Task: estimate the LAK with a full core hole on r2SCAN geometries result for an O atom (neighbours Ga at 1.83 Å (which has 4 O), Zn at 1.84 Å (4 O), Zn at 1.94 Å (5 O)) in amorphous gallium zinc oxide with an atomic Ga:Zn ratio of 1:2 (melt-quench model no. 3, without defects, 1 eV smearing, energy calibration from the experimental ZnO peak position) (remark: not checked against measurements; a learned potential made the glass).
Answer: O K-edge absorption cross section at the 1st of 3 peaks 0.87 Mb, σ_peak (O K-edge, 2nd of 3 peaks) 1.00 Mb and oxygen K-edge X-ray absorption cross section at peak 3 of 3 0.58 Mb

Q: What does r2SCAN with a full core hole give for an O atom (neighbours Ga at 1.88 Å (which has 5 O), Ga at 1.97 Å (5 O), In at 2.14 Å (6 O), In at 2.26 Å (6 O)) in a-In–Ga–Zn–O with cation ratio In:Ga:Zn = 2:3:1 (melt-quench model no. 3, without defects, 1 eV smearing, energy calibration from the experimental ZnO peak position) (remark: not checked against measurements; a learned potential made the glass)?
A: The O K-edge absorption cross section at the 1st of 4 peaks is 1.14 Mb, the σ_peak (O K-edge, 2nd of 4 peaks) is 0.86 Mb, the oxygen K-edge X-ray absorption cross section at peak 3 of 4 is 0.66 Mb and the O K-edge XAS intensity at the top of peak 4 of 4 (as a cross section) is 0.47 Mb.

Q: What does r2SCAN with a full core hole give for an O atom (neighbours Ga at 1.92 Å (which has 6 O), In at 2.13 Å (6 O), In at 2.20 Å (6 O), In at 2.23 Å (5 O)) in amorphous In-Ga oxide (In:Ga = 3:1) (defect-free, quenched sample 6, 1 eV broadening, energy scale calibrated to ZnO's measured peak) (remark: not checked against measurements; a learned potential made the glass)?
A: The O K-edge absorption cross section at the 1st of 4 peaks is 0.65 Mb, the σ_peak (O K-edge, 2nd of 4 peaks) is 0.80 Mb, the oxygen K-edge X-ray absorption cross section at peak 3 of 4 is 0.75 Mb and the O K-edge XAS intensity at the top of peak 4 of 4 (as a cross section) is 0.86 Mb.

Q: What does r2SCAN with half a core hole give for an O atom (neighbours In at 2.13 Å (which has 5 O), In at 2.14 Å (6 O), In at 2.26 Å (5 O)) in amorphous In2O3 (defect-free, quenched sample 5, 1 eV broadening, energy scale calibrated to ZnO's measured peak) (remark: not checked against measurements; a learned potential made the glass)?
A: The O K-edge absorption cross section at the 1st of 4 peaks is 0.96 Mb, the σ_peak (O K-edge, 2nd of 4 peaks) is 0.99 Mb, the oxygen K-edge X-ray absorption cross section at peak 3 of 4 is 0.73 Mb and the O K-edge XAS intensity at the top of peak 4 of 4 (as a cross section) is 0.45 Mb.

Task: estimate the r2SCAN with half a core hole result for an O atom (of a hydroxyl; neighbours In at 2.14 Å (which has 5 O), In at 2.25 Å (5 O); H at 0.979 Å; 0.98 Å from the defect) at interstitial H (charge +1; as a hydroxyl; nearest metals In at 2.6 Å, In at 2.6 Å, In at 2.6 Å, Zn at 2.7 Å and Zn at 3.0 Å) in melt-quenched amorphous InGaZnO4 (quench rate 3 K/ps) (smeared by 1 eV, energy axis anchored to the peak position measured for ZnO) (remark: not checked against measurements; a learned potential made the glass).
Answer: O K-edge absorption cross section at the 1st of 3 peaks 0.66 Mb, σ_peak (O K-edge, 2nd of 3 peaks) 1.28 Mb and oxygen K-edge X-ray absorption cross section at peak 3 of 3 1.12 Mb

Q: What does r2SCAN with half a core hole give for the mean spectrum of 8 random O atoms in amorphous indium zinc oxide with an atomic In:Zn ratio of 2:1 (melt-quench model no. 7, without defects, 1 eV smearing, energy calibration from the experimental ZnO peak position) (remark: not checked against measurements; a learned potential made the glass)?
A: The O K-edge absorption cross section at the 1st of 2 peaks is 0.99 Mb and the σ_peak (O K-edge, 2nd of 2 peaks) is 0.95 Mb.

Task: estimate the LAK with a full core hole on r2SCAN geometries result for an O atom (neighbours In at 2.04 Å (which has 5 O), In at 2.06 Å (6 O), In at 2.10 Å (5 O); 2.69 Å from the defect) at an O vacancy (charge 0; the missing O was bonded to 3 In and 1 Ga; nearest metals In at 1.7 Å, Ga at 1.8 Å, In at 2.2 Å, In at 2.6 Å and Ga at 3.0 Å) in amorphous indium gallium oxide with an atomic In:Ga ratio of 1:1 (smeared by 1 eV, energy axis anchored to the peak position measured for ZnO) (remark: not checked against measurements; a learned potential made the glass).
Answer: O K-edge absorption cross section at the 1st of 3 peaks 0.93 Mb, σ_peak (O K-edge, 2nd of 3 peaks) 0.62 Mb and oxygen K-edge X-ray absorption cross section at peak 3 of 3 0.61 Mb

Task: estimate the r2SCAN with half a core hole result for an O atom (neighbours Ga at 1.94 Å (which has 5 O), Ga at 2.08 Å (6 O), In at 2.14 Å (6 O), In at 2.29 Å (6 O)) in a-In–Ga–Zn–O with cation ratio In:Ga:Zn = 3:2:1 (melt-quench model no. 5, without defects, 1 eV smearing, energy calibration from the experimental ZnO peak position) (remark: not checked against measurements; a learned potential made the glass).
Answer: O K-edge absorption cross section at the 1st of 2 peaks 1.11 Mb and σ_peak (O K-edge, 2nd of 2 peaks) 1.35 Mb